Computed values

Compound	Symmetry	Case	Theory	N(E) within ~0.2 eV of EF [states/eV per atom]
TiIrPd2Si4	Pm	+1% biaxial strain in the (001) plane	r²SCAN	0.258